Computed values

crystal; system; method; remark; in-plane film stress, averaged over the two in-plane directions (tensile > 0) [GPa]
La/Nb co-doped tetragonal HfO2 (P42/nmc) with 6.25% La and 6.25% Nb on the cation sites; lattice-matched to the polar phase's (001) plane under -2% biaxial strain, own minimum-energy orientation, cation disorder from a single Hf28La2Nb2O64 SQS; r2SCAN+rVV10; the tetragonal cell is distorted, and is tetragonal only on average; -4.9